Calculated properties

formula	space group	case	theory	result	experiment
ScGaN2	P3m1	(11-20) surface, 6.8 Å film	DFT-HSE06	calculated E_g 2.97 eV	-
Al₄AsP₃	P4̄3m	-	DFT-PBE	theoretical density 2.656 g/cc; average nearest-neighbor distance 2.403 Å; a 5.566 Å; average distance from P to its 4 nearest neighbors 2.396 Å; average distance from As to its 4 nearest neighbors 2.453 Å	-
TiCo(110)	Pm3̄m	12.5 Å film	MACE-MPA-0 (machine-learned potential)	surface energy per unit area 1.82 J/m²	-
wurtzite MgTe(112̄0)	-	11.5 Å film	DFT-r2SCAN	electron affinity χ 2.83 eV	-
GaAl₂N₂As	I4̄m2	-	PET-OMat-S (machine-learned potential)	bulk elastic modulus 119 GPa	-
TiCrN₂	P4/mmm	-	DFT-PBEsol	density of electronic states g(E) within roughly 0.2 eV on either side of the Fermi level 0.407 states/eV per atom; average v_F 4.840 10⁵ m/s; near-E_F spin polarization 6.46 %; max. atomic spin moment m_s 2.018 μB	-
NaCl	-	-	SevenNet-l3i5 (machine-learned potential)	longitudinal wave speed c_L in a polycrystal 4.528 km s⁻¹; isotropic aggregate V_S 2.562 km s⁻¹; Debye temperature from elastic wave velocities 298.1 K	longitudinal speed of sound = 4.5 km/s (halite), transverse speed of sound = 2630 m/s (halite), Debye temperature = 281 K (representative value)
PdPb₂	I4/mcm	Ag-for-Pd substitution (Ag_Pd), 1 in 8	DFT-PBE	a 7.076 Å; cell length c 5.915 Å; avg. dopant–NN distance (10 neighbors) 3.068 Å; volume change per atom 1.349 %	-